Simulation summary

We ran r2SCAN on BaInO (Pmma) and found that its mass density is 6.42 g/cc, its ΔE vs. competing phases is 99 meV per atom, its E_coh is 4.19 eV per atom and its DOS(E_F) is 0.15 per eV per atom.

We ran r2SCAN+rVV10 on Ge3Te4 (R-3m) and found that its enthalpy of formation is -0.03 eV per atom.

When sulvanite-type copper tantalum sulfide (temperature: 300) is calculated with HSE06, the c-axis lattice thermal conductivity at room temperature from the Boltzmann transport equation with HSE06 is 4.80 W/(m K).

We ran r2SCAN on delafossite YCuO2 (R-3m) and found that its mass density is 5.00 g/cc, its ΔE vs. competing phases is 21 meV per atom and its E_coh is 6.02 eV per atom.

As measured, Ti5Si3 (P63/mcm) has a formation enthalpy of -580 kJ/mol (298 K). We ran r2SCAN on D88 pentatitanium trisilicide and found that its enthalpy of formation is -0.80 eV per atom.

When InAsSe3 (C2/m) (carriers: electrons) is calculated with HSE06, the minimum direct CB1–CB2 splitting near the CBM (HSE06, up to 5 eV) is 0.26 eV and the limited density-of-states mass m_d for electrons with the HSE06 hybrid functional is 0.36 m_e.

When Sc4Rh3Sb3 (I-43d) is calculated with r2SCAN, the enthalpy of formation is -0.97 eV per atom.

Experiment gives SrAl2O4 (P21) a refractive index of 1.649 (at 589 nm, least principal value). When strontium aluminate (C2) is calculated with r2SCAN, of the electrons alone, at long wavelengths, the birefringence is 0.020 and the index of refraction (n) is 1.659.